DFT results

| crystal | system | method | average length of the Pr–S bonds [Å] | average length of the Pr–N bonds [Å] | shortest intermolecular S···H distance [Å] | shortest intermolecular C···H distance [Å] | shortest nonbonded H...H distance between molecules [Å] |
|---|---|---|---|---|---|---|---|
| solid Pr(phen)(S2CNEt2)3 | molecular crystal, space group P21/c, 4 formula units per primitive cell | rev-vdW-DF2 | 2.932 | 2.634 | 2.59 | 2.70 | 2.14 |